According to r2SCAN, Na_{i} migration in wurtzite zinc oxide in No. 186 (path: the lowest for long-range travel within one plane, charge +1) (remark: a rival form or path lies close; not checked against measurements) has a migration volume ΔVm = ∂Em/∂P of 5.2 Å³, a ∂Em/∂ε_biax in the (001) plane, tensile strain positive of 77 meV/%, a minimum strain derivative of the migration barrier over orientations, uniaxial stress along [100] (tensile strain positive) of 19 meV/% and a (∂Em/∂ε)_max over orientations, uniaxial stress along [100], tension positive of 21 meV/%.
At the ωB97M-V/SMD//B3LYP-D4 with no outer waters level, the aqueous species MoO3(C3H2O4)(H2O)²⁻ (distorted octahedral, singlet, ligand bound by 2 carboxyl O; ligand, in any protonation state: malonate) shows a Mo–O(carboxy) WBI of 0.29, a smallest Mo–O(oxo) WBI of 1.50, a largest Wiberg index of the Mo–oxido bonds of 1.53 and a molybdenum–water Wiberg bond order (WBO) of 0.15.
According to optB88-vdW//rev-vdW-DF2, the surface reaction C2H2_ads → CHC_ads + H_ads on CoAl(110), Al/Co termination (remark: the same calculation in rev-vdW-DF2 missed its lab check) has an ETS − EIS, with the adsorbed reactant as initial state of 1.21 eV and a transition-state level on the energy profile, with the gas-phase reactant as zero of -1.70 eV.
According to r²SCAN ΔSCF on r²SCAN+rVV10 geometries, a C atom (in C8H25HfN4; bonded to 3 H and N; one of 8 alike) of reacted Hf(NMe2)4 (turned into C8H25HfN4 (with H from the slab, on Hf and O)) on a-HfO2 (6.7 OH/nm²) (adsorbed at a surface density of 0.84 × 10¹⁴ per cm²) (remark: not checked against measurements; one small patch, and a learned potential made the glass; other products may be lower) has a C 1s binding energy shift relative to C bonded to 3 H and one N in gas-phase TDMAH of -0.67 eV, an initial-state term of ΔEB(C 1s), referenced to C coordinated to 3 H and N in the free Hf(NMe₂)₄ molecule of 0.16 eV and a ΔBE_final-state(C 1s) vs. C bonded to 3 H and N in Hf(NMe2)4(g) of -0.83 eV.
According to RPBE//r²SCAN+rVV10, the reaction C2H2(g) → C2H2* (addition to dangling bonds; one C atom bonds to each site) at two neighbouring atoms of a step's edge (bare Si and bare Si) on otherwise H-terminated Si(001)-(2×1) with nonrebonded SB steps (slab model with a 4.73 nm² lateral cell) (remark: not checked against measurements) has an energy change on going from the separated reactants to the product of -2.67 eV.
According to r²SCAN+rVV10, the reaction O-H* + AlMe2(OiPr) → O-AlMe(OiPr)* + CH4 (AlMe2(OiPr) = isopropoxodimethylaluminium) at a full inhibitor layer of acetylacetone (enol) (bound by Hacac + OH* → C5H7O2* + H2O; 3.6 per nm²) on amorphous Al2O3 with 7.2 OH per nm² (1.11 nm² cell) (remark: one patch of a glass that a learned potential made; the slab has a lower form) has an atoms-in-molecules (AIM) charge of the reacting O atom at the transition state of -1.64 e, an atoms-in-molecules (AIM) charge of the reacting H atom at the transition state of 0.14 e, an atoms-in-molecules (AIM) charge of the reacting Al atom at the transition state of 2.49 e and an atoms-in-molecules (AIM) charge of the reacting C atom at the transition state of -0.38 e.
According to rev-vdW-DF2, B substituting for one Si atom at a depth of 4.2 Å in Si-terminated TaSi2(10-12) (remark: this method missed its lab check on pure metals) has a formation energy of substitutional B at the Si site relative to BH3(g) − 3/2 H2(g) and Si(s) of 0.41 eV.
At the r2SCAN level, an O atom (bonded to 3 In and 1 Zn; 2.77 Å from the defect) (the 3rd highest in shift of 3 such) at interstitial H (charge -1; as H on metal; nearest metals In at 2.0 Å, In at 2.0 Å, Zn at 2.4 Å, Zn at 2.8 Å and In at 3.6 Å) in amorphous In-Ga-Zn oxide (In:Ga:Zn = 5:1:3) (remark: not checked against measurements; a learned potential made the glass; usually not the lowest form at this charge; without the cell's charged background, about 0.2 eV higher per unit of positive charge; with the core hole its sign may differ) shows an initial-state ΔBE(O 1s) vs. the O mean in the defect-free film of -0.21 eV and an initial-state O 1s core-level binding energy shift relative to the same atom in the defect-free structure of -0.01 eV.